- α-cristobalite SiO2(101) surface with 4.9 single silanol groups per nm², O atom (in C4H10AlO4; bonded to H and O) of the adsorbed product of the step O-AlMe(OiPr)* + O3 → O-AlMe(OCMe2-OOOH)* (earlier: AlMe2(OiPr) monomer binds at O-H and loses Me as CH4), coverage 0.61 per nm²: r2SCAN ΔSCF on r2SCAN+rVV10 geometries (remark: its lab check passed, but had no case like this; the product may have lower forms) O 1s CLS in the initial-state approximation, relative to the substrate peak 1.28 eV
- SiO2 on Si(001), O atom (bonded to 2 Si at 1.63 Å with an angle of 128°; 3.4 Å from the defect's centre; 4.7 Å into the amorphous SiO2 from the interface) at a Si dangling bond (backed by three O) (charge 0; spin moment 1 μB; 3.1 Å into the amorphous SiO2 from the interface) in a stack: PBEsol ΔSCF on HSE06 geometries (remark: atoms' shifts narrowly missed their lab check; one small model of the interface) initial-state component of the O 1s binding-energy shift, referenced to the average peak position inside the pristine a-SiO2 0.11 eV, final-state shift ΔE_FS(O 1s) vs. the mean line inside a-SiO2 without the defect -0.13 eV
- hydroxyl-covered monoclinic HfO2(-111) with OH densities of 2.3 nm⁻² (terminal) and 2.3 nm⁻² (bridging), surface O atom (bonded to 2 Hf, and to C of the adsorbate; 0.6 Å below the adsorbate-free surface's top heavy atom) beside intact adsorbed CoCp(CO)2, coverage 0.76 per nm²: r2SCAN ΔSCF on r2SCAN+rVV10 geometries (remark: its lab check passed, but had no case like this; a bond of the surface opens) O 1s CLS in the initial-state approximation, relative to the substrate peak 1.11 eV
- pristine MgO (100) facet, O atom (bonded to Mo, and to Mg of the surface; O-Mo 1.71 Å, O-surface Mg 2.18 Å) of intact adsorbed MoO2Cl2, coverage 0.71 per nm²: r2SCAN ΔSCF on r2SCAN+rVV10 geometries (remark: not checked against measurements; a bond of the surface opens) initial-state contribution to the O 1s core-level shift relative to O bonded to Mo in gas-phase MoO2Cl2 -1.32 eV
- pristine GaAs (110) facet, O atom (bonded to C, and to Ga of the surface) of intact adsorbed acetic acid, coverage 0.74 per nm²: r2SCAN ΔSCF on r2SCAN+rVV10 geometries (remark: not checked against measurements) initial-state contribution to the O 1s core-level shift relative to O bonded to C in gas-phase AcOH 2.01 eV
- hydroxylated bixbyite In2O3(111), with 3.4 bridging OH per nm², O atom (in ClMoO2; bonded to Mo, and to In of the surface; one of 2 alike) of the adsorbed product of the step O-H* + MoO2Cl2 → O-MoO2Cl* + HCl, coverage 0.56 per nm²: r2SCAN ΔSCF on r2SCAN+rVV10 geometries (remark: not checked against measurements; the product may have lower forms) initial-state contribution to the O 1s core-level shift relative to O bonded to Mo in gas-phase MoO2Cl2 -1.15 eV
- bare α-Al2O3 (0001) substrate, surface O atom (bonded to 3 Al, and to O of the adsorbate; 0.2 Å below the adsorbate-free surface's top heavy atom) beside adsorbed atomic O, coverage 0.73 per nm²: r2SCAN ΔSCF on r2SCAN+rVV10 geometries O 1s CLS in the initial-state approximation, relative to the substrate peak 2.30 eV
- hydroxyl-covered hexagonal La2O3(0001) bearing 10.0 OH groups per square nanometer, surface O atom (bonded to 6 La; 3.2 Å below the surface's top heavy atom; one of 2 alike): r2SCAN ΔSCF on r2SCAN+rVV10 geometries (remark: its lab check passed, but had no case like this; one of several forms of this termination; the surface is metastable, as it has a lower form; the substrate's O line converged slowly) O 1s CLS in the initial-state approximation, relative to the substrate peak -0.17 eV
- pristine TiN (100) facet, O atom (bonded to H and C; donating an H bond to N) of intact adsorbed acetic acid, coverage 0.86 per nm²: r2SCAN ΔSCF on r2SCAN+rVV10 geometries (remark: not checked against measurements) initial-state part of the O 1s shift (relative to O bonded to H and C in gaseous AcOH, after adding the adsorbate-free surface's work function) -0.31 eV
- m-HfO2(001) on a-SiO2, O atom (bonded to 4 Hf at 2.10 to 2.45 Å; 2.4 Å from the defect's centre; 2.5 Å into the monoclinic HfO2 from the interface) at an O vacancy (charge +1; spin moment 1 μB; 1.5 Å into the monoclinic HfO2 from the interface) in a stack: PBEsol ΔSCF on HSE06 geometries (remark: atoms' shifts narrowly missed their lab check; one small model of the interface) initial-state component of the O 1s CLS vs. the same atom in the defect-free cell 0.60 eV, final-state contribution to the O 1s core-level shift relative to the same atom without the defect -0.14 eV
- rutile SnO2, Re substitutional on Sn, charge +3, atom: O with 1 Re at 1.88 Å and 2 Sn at 2.23 Å, 1.9 Å from the defect: r2SCAN ΔSCF (remark: such values missed their lab check) initial-state contribution to the O 1s core-level shift relative to the perfect crystal 2.40 eV
- hydroxylated m-ZrO2(-111) slab with 4.5 bridge-bonded OH per nm² of surface, O atom (in C5HF6O2; bonded to C, and to Zr of the surface; one of 2 alike) of reacted hexafluoroacetylacetone (enol) (split into C5HF6O2 (on Zr) and H (on O)), coverage 0.75 per nm²: r2SCAN ΔSCF on r2SCAN+rVV10 geometries (remark: its lab check passed, but had no case like this; other products may be lower) O 1s CLS in the initial-state approximation, relative to the substrate peak 1.56 eV
- clean amorphous InGaZnO4, O atom (in ClMoO2; bonded to Mo) of reacted MoO2Cl2 (split into ClMoO2 (on Ga and O) and Cl (on Zn)), coverage 0.86 per nm²: r2SCAN ΔSCF on r2SCAN+rVV10 geometries (remark: not checked against measurements; one small patch, and a learned potential made the glass; other products may be lower) initial-state contribution to the O 1s core-level shift relative to O bonded to Mo in gas-phase MoO2Cl2 0.66 eV
- amorphous Al2O3 on amorphous InGaZn4O7, O atom (bonded to 1 H at 0.97 Å, 1 Al at 1.80 Å and 1 Zn at 2.01 Å; bonded to the added H; 0.1 Å into the amorphous InGaZn4O7 from the interface) at C on O's site with added H (charge 0; spin moment 1 μB; 1.4 Å into the amorphous InGaZn4O7 from the interface) in a stack: PBEsol ΔSCF on HSE06 geometries (remark: atoms' shifts narrowly missed their lab check; one small model of the interface; includes a wider rearrangement of the stack; a lower structure may be missing) initial-state component of the O 1s CLS vs. the same atom in the defect-free cell 1.72 eV, final-state contribution to the O 1s core-level shift relative to the same atom without the defect 0.09 eV
- hydroxylated wurtzite ZnO(0001) surface with 5.6 OH per nm² in bridge sites, O atom (in C2H5O3Zn; bonded to 2 O) of the adsorbed product of the step O-ZnEt* + O3 → O-Zn(OOOEt)* (earlier: ZnEt2 binds at O-H and loses Et as C2H6), coverage 0.92 per nm²: r2SCAN ΔSCF on r2SCAN+rVV10 geometries (remark: its lab check passed, but had no case like this; the slab has an unscreened polarization field; the slab's own field lowers the top's lines by roughly 0.2 eV against the substrate's; the product may have lower forms) O 1s CLS in the initial-state approximation, relative to the substrate peak 3.01 eV
- Si(100)-(2×1) with two Cl atoms per dimer, one at each end, O atom (in Cl2MoO2; bonded to Mo) of reacted MoO2Cl2 (turned into Cl3MoO2 (with Cl from the slab, on Si)), coverage 0.85 per nm²: r2SCAN ΔSCF on r2SCAN+rVV10 geometries (remark: not checked against measurements; other products may be lower) initial-state contribution to the O 1s core-level shift relative to O bonded to Mo in gas-phase MoO2Cl2 0.84 eV